Calculated properties

Calculations on CdZn3S3Se (Cm) (on the lattice of MgZn3S3Se) with N12 yield a calculated lowest direct bandgap of 1.899 eV.
Calculations on LiNbRuSi (F-43m) with PET-OMat-S+D3(BJ) (machine-learned potential) yield a B_0 of 191 GPa.
Calculations on Li4CoSn2S7 (C2) with DFT-PBEsol yield a total magnetic moment per atom of 0.21 μB/atom.
Calculations on Ca6Tl2O (Fm-3m) with SevenNet-l3i5 (machine-learned potential) yield a wavenumber of the lowest-lying optical phonon at the Brillouin zone centre (negative if imaginary) of 29.03 cm⁻¹.
With MACE-MPA-0 (machine-learned potential), we obtain for UAsTe (P4/nmm) (+3% biaxial strain in the (001) plane) a ΔE vs. the undeformed cell of 15.93 meV per atom and an avg. in-plane stress (+ = tension) of 3.337 GPa.
Calculations on Ga₂S₂Se (R-3m) with DFT-r2SCAN yield a density of states within about 0.2 eV of the Fermi energy of 0.117 states/eV per atom.
Calculations on KNaLiCu₃P₂ (R3m) with DFT-PBEsol (remark: without LO-TO splitting) yield a highest phonon wavenumber at q = 0 (without LO–TO splitting) of 397 cm⁻¹.
With EAM (force field), we obtain for TaMoCo₄Al₂ (P4/mmm) ((001) in-plane biaxial strain of -1.5%) a ΔE vs. the undeformed cell of 0.048 meV per atom and an avg. in-plane stress (+ = tension) of 0.146 GPa.